DFT results

vacuum-separated ZrO2 (100) slab containing 8 cation planes and constructed from the tetragonal structure (space group P42/nmc), indexing cell: 3.6 × 3.6 × 5.2 Å, supercell: 1×2, surfaces: bare
functional: PBEsol on r2SCAN+rVV10 geometries
remark: not checked against measurements
energy of the crystal that it was cut from relative to the bulk monoclinic (P21/c) phase: 78.7 meV per cation

free-standing HfO2 slab (parent phase: polar orthorhombic Pca21, orientation: (111), cation layers: 8), c as the polar axis, 4 O removed from each side per 45 Å² cell, 2 F added for every O removed
functional: LDA on r2SCAN+rVV10 geometries
remark: not checked against measurements
energy of the crystal that it was cut from relative to the bulk monoclinic (P21/c) phase: 48.6 meV per cation
vacuum level at the polarization's positive face minus that at its negative face: -2.11 eV

a free-standing (111) film of 5 cation layers cut from polar orthorhombic (Pca21) Hf0.5Zr0.5O2, polar axis c, Hf and Zr in alternate planes, with 1 NH3 taken up on each face per 45 Å² cell
functional: r2SCAN on r2SCAN+rVV10 geometries
remark: not checked against measurements
energy of the crystal that it was cut from relative to the bulk monoclinic (P21/c) phase: 54.6 meV per cation